{"formula": "NiCl2(10-14)", "case": "top Ni atom (originally bonded to 5 Cl) carrying 2 I (the surface has 2 Cl fewer), 1.44 nm² cell", "xc": "r2SCAN+rVV10", "Bader charge of the Ni atom [e]": 0.95, "overall QTAIM (Bader) charge of the ligands [e]": -0.65, "outward atomic displacement of Ni [angstrom]": 0.14, "shortest surface bond of the Ni atom [angstrom]": 2.29, "CN of Ni to the surface (remaining bonds, excluding ligands)": 3}